Calculated properties

Cs4MgSb2 (space group R-3m) by GGA-PBE -> formation energy -0.43 eV per atom
rhombohedral Zr₂CN (space group R3̄m, #166) by r²SCAN -> formation energy -1.53 eV per atom